| Compound | Case | Functional | Remark | Relative energy with respect to the wurtzite phase [meV per formula unit] |
|---|---|---|---|---|
| Ca+Si co-substituted GaN in the zinc blende structure (cation site fractions: Ca 12.5%, Si 12.5%) | stress-free, one quasi-random Ga36Ca6Si6N48 cell | PBEsol | not checked against measurements | -5.4 |
| layered hexagonal AlN (layers constrained to be planar) with 8.33% of the cations replaced by In atoms that fill adjacent basal planes one after another | stress-free, Al44In4N48 cell | HSE06 on r2SCAN+rVV10 geometries | not checked against measurements | 271.8 |